Calculated properties

## Mg3Hf2TiIr3Al3 (Imm2), +1.5% biaxial strain in the (001) plane
MACE-MPA-0 (machine-learned potential) results
E(ε) − E(0): 2.571 meV/atom
half-trace of the in-plane stress tensor (compression negative): 1.743 GPa